First-principles data

InMe3 adsorbed on bare Si(100), with buckled dimers (p(2×2)), coverage 0.85 per nm², reacted: split into InCH3 (on Si) and 2 × CH3 (on Si), 2 In-C bonds opened
functional: rev-vdW-DF2//r2SCAN+rVV10
remark: the same calculation in r2SCAN+rVV10 missed its lab check; other products may be lower
energy change on reactive adsorption of the gas-phase molecule (negative if exothermic): -4.62 eV

SiF2 on amorphous SiO2 with 4.1 OH/nm², coverage 0.69 per nm², reacted: its Si on 1 O and 1 Si, inserted into a surface bond, and in the surface 1 Si-O bond opened
functional: r2SCAN+rVV10
remark: this method missed its lab check; one small patch, and a learned potential made the glass; the surface is metastable, as it has a lower form; other products may be lower
energy change on reactive adsorption of the gas-phase molecule (negative if exothermic): -1.83 eV

Ta(NMe2)5 adsorbed on hydroxylated monoclinic HfO2(-111), with 2.3 terminal OH and 2.3 bridging OH per nm², coverage 0.76 per nm², reacted: TaC10H31N5 (with H from the surface, on Hf and O)
functional: rev-vdW-DF2//r2SCAN+rVV10
remark: not checked against measurements; other products may be lower
energy change on reactive adsorption of the gas-phase molecule (negative if exothermic): -1.86 eV

HCl on clean AlN(10-10), coverage 1.08 per nm², reacted: split into Cl (on Al) and H (on N), 1 Cl-H bond opened
functional: HSE06-D3//r2SCAN+rVV10
remark: not checked against measurements
energy change on reactive adsorption of the gas-phase molecule (negative if exothermic): -3.57 eV